{"compound": "O2 as a molecular interstitial in a low-density model of amorphous InGaZnO4 at 4.75 g/cm³", "system": "mean over sites beside voids", "method": "HISS", "remark": "a learned potential made the glass; not checked against measurements, and a related check on crystals missed", "transition level ε(0/2-) measured down from the CBM [eV]": 0.60, "transition level ε(0/1-) measured down from the CBM [eV]": 0.91, "transition level ε(1-/2-) measured down from the CBM [eV]": 0.28}